Σ3 (55-1)/(117)[1-10] asymmetric tilt grain boundary in fcc Cu, pulled along its normal at 0 K with the lateral lattice held, 53-site bicrystal 2.5 Å across at its narrowest with boundaries 13 Å apart, 450 eV cutoff, strain counted from the clean bicrystal's length, tension positive
functional: r²SCAN
normal traction at 0% strain: 0.0 GPa
normal traction at 3% strain: 5.2 GPa
normal traction at 6% strain: 9.2 GPa
normal traction at 9% strain: 12.7 GPa
normal traction at 12% strain: 13.7 GPa
normal traction at 13.5% strain: 14.8 GPa

gaseous (SiH2O)3, name: cyclotrisiloxane
functional: G0W0@ωB97X-D3(BJ)//ωB97X-D3(BJ)
remark: not checked against measurements
electron binding energy of occupied level 11, numbered downward from the highest with degenerate levels taken together: 30.9 eV
electron binding energy of occupied level 12, numbered downward from the highest with degenerate levels taken together: 32.0 eV

Mg_Hf substitutional defect in the TiN(001)/m-HfO2(010)/TiN(001) heterostructure with 7.5 O/nm² in excess, 3.1 Å from the electrode's outer plane at interface 1, in the monoclinic HfO2, at a site bonded to 7 O, 9.4×10¹³ per cm²
functional: r²SCAN
remark: one site in one model; includes a wider rearrangement of the stack; not checked against measurements
formation energy at the electrode Fermi energy with respect to hexagonal close-packed Mg and Hf: 3.20 eV

α-quartz GeO2 (P3121), Al on Ge's site next to N on O's site, in its lowest form at each charge
functional: HSE
remark: the supercell may bias an open shell's anisotropy; depends on the cell's size; not checked against measurements
dE_f/dε_∥ ((001) biaxial strain, tension positive, charge state +1, EF = E_VBM): -34 meV/%
minimum ∂E_form/∂ε over orientations, uniaxial tension along [100] with lateral relaxation, charge state +1, Fermi level at Ev: -51 meV/%
upper limit over orientations of the formation energy vs. tensile strain slope, uniaxial stress along [100], charge +1, Fermi energy at the valence band edge: 38 meV/%

pristine (10-10) surface of wurtzite ZnO, ordered monolayer of the sulfonic acid C4H10O3S (R-SO3H → RSO3* + H*, R = butyl, H* on a surface anion), 2.39 molecules per nm², 2 per cell
functional: optB88-vdW on rev-vdW-DF2 geometries
remark: this kind of calculation missed its lab check; such changes were mostly too negative
WF shift vs. uncoated substrate (flat-band vacuum-level step): 0.15 eV

cubic BN (F-43m) doped with S on 3.12% of the N sites (2.7×10²¹ cm⁻³), periodic array of neutral dopants, at the undoped r2SCAN lattice, no spin-orbit coupling
functional: TASK on r²SCAN geometries
remark: not checked against measurements
band velocity at the Fermi surface normalized to the undoped band's (corrected for the dopant array's band folding): 0.96
unfolded spectral weight at the Fermi level: 95 %
projection of the band onto S atoms at the Fermi surface: 8.9 %
pre-doping band weight on the replaced atom at EF: 1.2 %

the gas-phase ligand exchange Ni(CH2CHCH2)Cp + Al(N(CH3)2)3 → Ni(N(CH3)2)Cp + Al(CH2CHCH2)(N(CH3)2)2
functional: PBE0-D3(BJ)//ωB97X-D3(BJ)
remark: not checked against measurements
298 K reaction enthalpy: 106.8 kJ mol⁻¹

IGZO, O PKA, layered, Ga/Zn-ordered structure, axes b < a < c, bonded to 2 Ga and 2 Zn, 182-atom cell at 0 K, kicked along [-0.03 -1 -0.16], 44° from pointing at a bonded neighbour, on a line that passes 0.7 Å from the Ga atom 3.9 Å ahead, one trajectory after a recoil of 17.2 eV
functional: r²SCAN molecular dynamics
remark: may be off, as a trajectory didn't conserve energy well
In–In distance of closest approach in the simulation cell: 3.12 Å
minimum In–O distance reached in the cell: 1.96 Å
minimum In–Zn distance reached in the cell: 3.20 Å
O–O distance of closest approach in the simulation cell: 1.35 Å
minimum O–Zn distance reached in the cell: 1.51 Å
Zn–Zn distance of closest approach in the simulation cell: 2.67 Å

θ-Al2O3 (C2/m), vacancy of O, on the O site with 3 Al neighbours at a mean 1.79 Å, net spin 1 μB at charge +1 and 0 μB at charge 0, in a metastable form at charge +1
functional: HSE06 + one-dimensional multiphonon theory
remark: one charge is never the lowest (negative U); other routes probably dominate; such values missed their lab check badly, and real capture can be far faster
electron capture cross section by direct multiphonon emission at 300 K for the defect in charge state +1: 5.3e-20 cm²
electron capture cross section by direct multiphonon emission at 150 K for the defect in charge state +1: 1.5e-20 cm²
electron capture cross section by direct multiphonon emission at 450 K for the defect in charge state +1: 3.6e-19 cm²
electron capture coefficient Cn at 300 K by direct multiphonon capture, initial charge state +1: 1e-12 cm³/s
Ea of the electron capture cross section around 300 K, defect initially in charge state +1: 0.10 eV

O dangling bond (backed by one Si) with added OH near the interface of SiO2 on Si(001) (model 2), 3.8 Å into the amorphous SiO2 from interface 2
functional: r²SCAN
remark: one site in one model; its depth differs with its charge; the site was built around H, so may be tight; a lower structure may be missing; not checked against measurements
E_pass with O2 and H2 molecules, EF at midgap of Si, negative means exothermic: -0.63 eV
passivation energy with H2O, releasing 1/2 H2 (negative if exothermic, Fermi level at Si midgap): 1.86 eV

amorphous Ta2O5 with a surface OH concentration of 4.7 per nm², reaction O-H* + AlCl3 → O-AlCl2* + HCl (first ligand exchange), 1.27 nm² cell
functional: r²SCAN+rVV10
remark: this method missed its lab check on barriers; a higher saddle may lie on the way; one patch of a glass that a learned potential made
saddle-point energy relative to the separated reactants: -1.71 eV
Eb,rev from an intermediate state: 0.59 eV

bare aluminum (111) substrate, band of the bend of CH bonded to two C and Ru (mixed with the bend of CH bonded to two C; the 2nd highest in wavenumber of 6 such; one mode per cell) at the reacting site after the step RuCp2 → Ru(C5H5)* + C5H5*, 1.1 nm² cell
functional: GGA-PBEsol
remark: such values missed their lab check in r2SCAN+rVV10; the product may have lower forms
harm. freq.: 1221 cm⁻¹

palladium in place of an tantalum atom in amorphous Cu50Ta50, mean over sites
functional: r²SCAN
remark: not checked against measurements; a learned potential made the glass; only 2 sites gave a value; sites were chosen for an easy hop of the host's atom
Eb(solute–V_Ta), neighbouring pair, positive for attraction: -0.12 eV
energy barrier for hopping into an adjacent Ta vacancy: 0.66 eV

bare WC(0001), ending in W, ordered monolayer of the carboxylic acid C9H18O2 (R-COOH → RCOO* + ½ H2, R = octyl), 5.47 molecules per nm², 2 per cell
functional: BEEF-vdW on rev-vdW-DF2 geometries
remark: this kind of calculation missed its lab check; such changes were mostly too negative
work function shift ΔΦ on coating: -1.96 eV

short-circuited Ru(0001)/wurtzite AlN(0001)/Ru(0001) capacitor, 8 cation planes thick, hcp Ru strained to fit the film, abrupt single-domain model, with 1/3 N added for each outermost cation at its top interface, polarized toward the top interface
functional: PBEsol on r²SCAN+rVV10 geometries
remark: not checked against measurements
out-of-plane electric field E_film (negative if opposed to the polarization P): -0.4 MV/cm

the reaction CoH(PF3)3* → CoH(PF3)2* + PF3* on Co/Si-terminated CoSi2(110)
functional: rev-vdW-DF2
remark: this method puts whole depositions too far uphill
reaction energy relative to isolated adsorbed species, without coadsorbate interactions: -0.53 eV

pristine C54 TiSi2(001), surface Ti atom (bonded to 8 Si, and to F of the adsorbate; level with the adsorbate-free surface's top heavy atom) beside intact adsorbed SiF2, coverage 0.64 per nm²
functional: PBEsol ΔSCF on r²SCAN+rVV10 geometries
remark: its lab check passed, but had no case like this; the thin slab distorts; the surface is metastable, as it has a lower form; its calibration, in a metal, may not carry over; a bond of the surface opens
BE(Ti 2p3/2) relative to the Fermi edge with single-line experimental calibration: 453.99 eV

single N atom on free-standing nanoporous graphene (one hexagon of six C atoms removed, 6 pore-edge atoms substituted by O), where it lands
functional: r²SCAN+rVV10
remark: bonds of the sheet break open
distance from the midplane of the sheet: 1.12 Å
Bader charge q on the N atom: -1.36 e
magnetic moment on N within the projector augmented-wave sphere: 0.12 μ_B
distance d(N–C) from the guest N to the sheet's closest C: 1.33 Å
maximal single-atom displacement in the host sheet: 0.96 Å
net magnetic moment: 0.99 μ_B

monoclinic HfO2 (P21/c), Ca on Hf's site next to interstitial Cu, charge +2, spin 1/2, about C1 symmetry, nucleus: Hf with 7 O at 2.05 to 2.21 Å, 3.54 Å from the atom with the most spin, mean of 2 alike
functional: r²SCAN on HSE06 geometries
net unpaired spin inside the atomic Voronoi polyhedron: -0.005 electrons

Si-rich hydrogenated amorphous silicon nitride (a-SiN:H, 13 at.% H, Si52N56H16 supercell), reaction Si-N + HCl → Si-Cl + H-N of one molecule with one Si-N bond, at one 1.73 Å bond picked as typical, with the attacked Si bonded to 1 H, 2 N and 1 Si, and the leaving N to 3 Si at angles of 108° and 127° to the bond
functional: r²SCAN+rVV10
remark: not checked against measurements; the glass is a bond-switching model
energy of the pre-reaction complex relative to the gas-phase molecule and the bare glass: -0.46 eV

h-boron nitride (P6_3/mmc, #194), Al dopant on a B site neighboring a B-on-N antisite defect, at the measured lattice, charge +1, spin 1/2, about Cs symmetry, nucleus: B with 2 N at 1.40 to 1.46 Å and 1 B at 1.60 Å, 1.6 Å from the atom with the most spin, mean of 2 alike
functional: r²SCAN on HSE06 geometries
remark: in a test radical the isotropic part was over 25% off the all-electron value
isotropic ¹¹B hyperfine coupling constant: -22.4 MHz
dipolar hyperfine coupling T of ¹¹B (A∥ = a_iso + 2T): 2.18 MHz

an extra Rh atom in amorphous Ta2O5, charge +2, Fermi level at mid-gap, mean over cells' lowest sites
functional: r²SCAN
remark: not checked against measurements; a learned potential made the glass
heat of solution relative to bulk Rh: 1.21 eV
solution energy referenced to the isolated Rh atom: -4.19 eV

surface reaction AlH(CH3)2* → Al(CH3)2* + H* over NiAl(110) (Al/Ni termination) at an acac coverage of 2.4 per nm², 1.64 nm² cell, acac: acetylacetonate
functional: optB88-vdW//rev-vdW-DF2
remark: the same calculation in rev-vdW-DF2 missed its lab check on clean surfaces' barriers
apparent activation energy relative to the gas-phase reactant: -1.60 eV

clean iridium (111) surface, reaction W(CO)6 → W(CO)5* + CO* (dissociative adsorption), 1.02 nm² cell
functional: r²SCAN+rVV10
remark: other bonds change too
net Bader charge of the reacting W atom at the saddle point: 1.55 e
net Bader charge of the reacting C atom at the saddle point: 0.82 e